First-principles data

r2SCAN with HSE06 band edges run on monoclinic Al2CaSiO6 in Cc, V(Al) defect, crystallographic site 4a located at 0.01, 0.41, 0.52 finished: transition level ε(−3/−2) measured from the VBM = 3.47 eV, transition level ε(−3/−2) measured down from the CBM = 3.17 eV
r2SCAN with HSE06 band edges run on La3InO6 in Cmc21, interstitial H finished: transition level ε(−1/+1) measured from the VBM = 3.15 eV, transition level ε(−1/+1) measured down from the CBM = 1.13 eV
PBE0 run on β-Ga2O3 in C2/m, Si on Ga's site next to interstitial O finished: transition level ε(−1/+1) measured from the VBM = 3.23 eV
DD-RSH-CAM run on rhombohedral ScKO2 in R-3m, H(i) defect finished: transition level ε(−1/+1) measured from the VBM = 5.07 eV, transition level ε(−1/+1) measured down from the CBM = 2.07 eV
HSE06 hybrid DFT run on Ca4TiN4 in P-1, interstitial N finished: transition level ε(0/+1) measured from the VBM = 0.79 eV, transition level ε(0/+1) measured down from the CBM = 1.69 eV, transition level ε(−1/0) measured from the VBM = 1.76 eV, transition level ε(−1/0) measured down from the CBM = 0.73 eV
r2SCAN with HSE06 band edges run on monoclinic WCaSr2O6, Pm(Ca) defect (remark: further charges may be stable; 4f levels left out) finished: transition level ε(0/+1) measured from the VBM = 4.03 eV, transition level ε(0/+1) measured down from the CBM = 0.59 eV
HSE06 hybrid DFT run on monoclinic CdCu2SiSeS3 in Cm, Cr(Cu) defect finished: transition level ε(0/+1) measured from the VBM = 0.93 eV, transition level ε(0/+1) measured down from the CBM = 1.16 eV
r2SCAN with HSE06 band edges run on cubic dysprosium(III) oxide in Ia-3, Ca(Dy) defect, crystallographic site 8a located at 0, 0, 0 (remark: further charges may be stable; 4f levels left out) finished: transition level ε(−1/0) measured from the VBM = 0.98 eV, transition level ε(−1/0) measured down from the CBM = 4.51 eV
PBE0 run on monoclinic indium gallium zinc oxide in P2/m, V(Zn)-Hf(In) complex, long-range-ordered alloy (remark: the host may rearrange around Hf_In–v_Zn(+1)) finished: transition level ε(−1/+1) measured from the VBM = 1.24 eV
PBE0 run on monoclinic zirconium oxide, Nb(Zr)-Cl(O) complex finished: transition level ε(+2/+4) measured from the VBM = 0.79 eV, transition level ε(+1/+2) measured from the VBM = 3.77 eV, transition level ε(0/+1) measured from the VBM = 4.32 eV, transition level ε(−1/0) measured from the VBM = 5.41 eV, transition level ε(−2/−1) measured from the VBM = 5.48 eV
r2SCAN+rVV10 with HSE06 band edges run on antifluorite disodium selenide, Br(Se) defect finished: transition level ε(0/+1) measured from the VBM = 2.96 eV, transition level ε(0/+1) measured down from the CBM = 0.09 eV
HSE06 hybrid DFT run on cubic gallium monoarsenide, V(As)-Se(As) complex (remark: the host may rearrange around Se_As–v_As(0); Se_As–v_As can rearrange into a lower defect) finished: transition level ε(0/+2) measured from the VBM = 0.48 eV, transition level ε(0/+2) measured down from the CBM = 0.87 eV
HSE06 hybrid DFT run on Ca3ZrSi2O9 in P21/c, Nb on Zr's site finished: transition level ε(0/+1) measured from the VBM = 3.79 eV, transition level ε(0/+1) measured down from the CBM = 2.55 eV, transition level ε(−1/0) measured from the VBM = 5.13 eV, transition level ε(−1/0) measured down from the CBM = 1.21 eV, transition level ε(−2/−1) measured from the VBM = 6.18 eV, transition level ε(−2/−1) measured down from the CBM = 0.15 eV
HSE06 hybrid DFT run on CdBe2Se3 in Fdd2, Al on Be's site, site 8a at 0 0 0.5 (remark: further charges may be stable) finished: transition level ε(−1/+1) measured from the VBM = 2.96 eV, transition level ε(−1/+1) measured down from the CBM = 0.38 eV
r2SCAN+rVV10 with HSE06 band edges run on orthorhombic tin monotelluride in Pnma, Li(Sn) defect finished: transition level ε(−1/0) measured from the VBM = 0.00 eV, transition level ε(−1/0) measured down from the CBM = 0.46 eV
r2SCAN with HSE06 band edges run on orthorhombic AlBa3F9 in Pnma, Ba(i) defect (remark: further charges may be stable) finished: transition level ε(+1/+2) measured from the VBM = 7.30 eV, transition level ε(+1/+2) measured down from the CBM = 1.65 eV